Relaxed structures from a DFT study of Au on Ti's site in TiO2 (P42/mnm)

They can include metastable forms, forms that only their symmetry keeps from distorting, and reference structures, such as a clean host or a free molecule. Many lattices were held, and may come from another functional. Learned potentials proposed many of the starting structures, and made any amorphous part.

A supercell with the defect (1 Au, 96 O and 47 Ti atoms, charge +1), relaxed in r2SCAN:
144
Lattice="0 9.1924 8.8595 9.1924 0 -8.8595 0 9.1924 -8.8595" pbc="T T T"
O 7.791 7.796 -14.763
Ti 9.175 9.205 -14.732
O 8.298 5.496 -13.289
O 5.494 8.296 -13.289
O 8.291 10.093 -13.287
Ti 9.186 4.596 -11.813
O 7.793 7.797 -11.812
Ti 4.596 9.198 -11.813
O 5.997 10.593 -11.814
O 7.791 12.388 -11.814
Ti 9.185 13.786 -11.819
Ti 6.894 11.488 -10.351
O 8.294 5.494 -10.336
Ti 6.891 6.907 -10.334
O 5.491 8.293 -10.336
O 3.696 10.087 -10.336
O 8.291 10.094 -10.332
O 5.497 12.887 -10.332
O 8.296 14.688 -10.337
O 7.791 3.194 -8.857
Ti 9.187 4.588 -8.869
O 5.997 5.993 -8.863
O 3.207 7.803 -8.909
O 7.791 7.796 -8.858
O 5.998 10.594 -8.858
O 3.198 12.386 -8.858
O 7.79 12.387 -8.858
Ti 4.596 13.78 -8.853
Ti 9.162 13.766 -8.851
O 5.997 15.185 -8.858
Ti 4.624 9.218 -8.846
O 8.307 0.885 -7.384
Ti 6.895 2.296 -7.383
O 5.482 3.711 -7.383
O 3.7 5.492 -7.383
O 8.294 5.493 -7.383
Au 2.298 6.895 -7.382
Ti 6.905 6.878 -7.383
O 0.896 8.297 -7.383
O 5.487 8.29 -7.383
O 3.694 10.082 -7.383
O 8.29 10.095 -7.384
Ti 2.278 11.487 -7.387
Ti 6.896 11.492 -7.383
O 5.498 12.886 -7.383
O 8.301 14.691 -7.384
Ti 6.879 16.098 -7.381
O 5.997 1.401 -5.909
O 3.2 3.196 -5.903
O 7.791 3.195 -5.909
Ti 4.609 4.588 -5.87
Ti 9.19 4.588 -5.904
O 1.39 5.987 -5.856
O 5.997 5.992 -5.904
O 3.207 7.803 -5.857
O 7.791 7.796 -5.908
Ti 4.628 9.219 -5.914
Ti 9.189 9.196 -5.916
O 1.396 10.592 -5.903
O 5.998 10.595 -5.908
O 3.199 12.387 -5.908
O 7.791 12.388 -5.908
Ti 4.591 13.778 -5.913
Ti 9.169 13.763 -5.92
O 5.997 15.185 -5.908
O 3.699 0.898 -4.43
Ti 6.893 2.3 -4.434
O 0.899 3.702 -4.43
O 5.497 3.696 -4.426
O 3.7 5.493 -4.419
O 8.294 5.493 -4.431
Ti 2.299 6.898 -4.358
Ti 6.889 6.901 -4.429
O 0.896 8.297 -4.419
O 5.491 8.293 -4.429
O 3.697 10.087 -4.43
O 8.291 10.094 -4.435
Ti 2.305 11.484 -4.431
Ti 6.896 11.493 -4.414
O 0.897 12.89 -4.43
O 5.498 12.888 -4.434
O 3.696 14.688 -4.436
Ti 6.898 16.08 -4.431
O 3.2 3.197 -2.952
O 5.995 5.993 -2.953
O 7.792 7.796 -2.954
O 1.396 10.592 -2.952
O 5.997 10.594 -2.952
O 3.2 12.389 -2.955
O 7.792 12.388 -2.951
Ti 4.594 13.799 -2.974
O 1.398 15.187 -2.966
O 5.996 15.185 -2.954
O 3.197 16.986 -2.966
Ti 4.584 4.596 -2.934
O 1.399 5.995 -2.941
O 3.198 7.794 -2.94
Ti 0.007 9.186 -2.937
Ti 4.598 9.198 -2.948
Ti 2.3 2.29 -1.476
O 0.896 3.698 -1.477
O 3.696 5.496 -1.471
Ti 6.891 6.885 -1.479
O 0.9 8.293 -1.471
O 5.493 8.295 -1.476
O 3.699 10.091 -1.476
O 8.291 10.093 -1.48
Ti 2.291 11.504 -1.479
Ti 6.894 11.489 -1.472
O 0.899 12.895 -1.477
O 5.497 12.887 -1.479
O 3.7 14.685 -1.488
Ti 2.301 16.083 -1.549
O 0.896 17.488 -1.488
Ti 2.297 6.892 -1.442
O 1.389 15.179 -0.05
O 1.396 1.4 -0.004
O 1.399 5.995 0.004
O 3.197 7.793 0.004
O 7.791 7.795 -0.003
Ti 0.003 9.2 0.004
Ti 4.598 9.2 -0.004
Ti 9.171 9.191 -0.041
O 1.397 10.594 0.001
O 5.998 10.593 0.003
O 3.2 12.389 -0.003
Ti 4.615 13.776 -0.036
O 0.897 3.696 1.476
O 3.697 5.495 1.476
Ti 2.299 6.895 1.476
O 0.899 8.294 1.476
O 5.494 8.295 1.477
O 3.699 10.092 1.477
Ti 2.316 11.487 1.475
O 0.902 12.899 1.476
O 1.399 5.995 2.949
O 3.197 7.794 2.95
Ti 4.602 9.197 2.963
O 1.397 10.594 2.951
Ti 2.295 6.895 4.394
O 0.899 8.293 4.424
Ti 2.288 11.497 4.426
Ti 0.005 9.187 5.885
O 1.396 10.592 5.904
